Simulation summary

When a pair made of a vacancy on the oxygen sublattice and tin substituting for hafnium (V_O–Sn_Hf) in baddeleyite-type hafnium oxide (charge state +2, at the O site coordinated by 3 Hf at 2.04–2.14 Å) is calculated with r2SCAN meta-GGA (remark: such values missed their lab check), the initial-state O 1s core-level shift ΔEB with respect to the perfect crystal for the atom at 1.8 Å from the defect centre is 1.10 eV, the initial-state O 1s core-level shift ΔEB with respect to the perfect crystal for the atom at 2.0 Å from the defect centre is 0.82 eV, the initial-state O 1s core-level shift ΔEB with respect to the perfect crystal for the atom at 2.1 Å from the defect centre is 0.77 eV, the initial-state O 1s core-level shift ΔEB with respect to the perfect crystal for the atom at 2.5 Å from the defect centre is 0.38 eV, the initial-state O 1s core-level shift ΔEB with respect to the perfect crystal for the atom at 2.7 Å from the defect centre is 0.64 eV and the initial-state O 1s core-level shift ΔEB with respect to the perfect crystal for the atom at 3.1 Å from the defect centre is 0.42 eV. When a copper interstitial defect (Cu_i) in corundum (alumina) (defect charge of +1) is calculated with r2SCAN meta-GGA (remark: such values missed their lab check), the initial-state chemical shift of the O 1s binding energy with respect to the defect-free host, averaged over 6 atoms located 2.1 Å from the center of the defect is 0.80 eV and the initial-state O 1s core-level shift ΔEB with respect to the perfect crystal for the atom at 3.3 Å from the defect centre is 0.46 eV. We ran r2SCAN meta-GGA on B on Si's site next to Ge on Si's site in alpha-quartz SiO2 (P3221) (charge -1) (remark: such values missed their lab check) and found that its initial-state O 1s core-level shift ΔEB with respect to the perfect crystal for the atom at 2.9 Å from the defect centre is -0.76 eV, its initial-state Si 2p core-level shift ΔEB with respect to the perfect crystal for the atom at 3.3 Å from the defect centre is -1.10 eV, its Si 2p binding energy shift from the defect-free crystal in the initial-state approximation, for one atom 3.6 Å from the defect centre (lower value of 2 site types at this distance) is -1.13 eV, its initial-state Si 2p core-level binding energy shift relative to the pristine crystal for an atom 3.6 Å from the defect center (higher value of 2 inequivalent site types at that distance) is -0.77 eV, its initial-state O 1s core-level shift ΔEB with respect to the perfect crystal for the atom at 3.6 Å from the defect centre is -0.94 eV and its initial-state Si 2p core-level shift ΔEB with respect to the perfect crystal for the atom at 3.8 Å from the defect centre is -1.12 eV.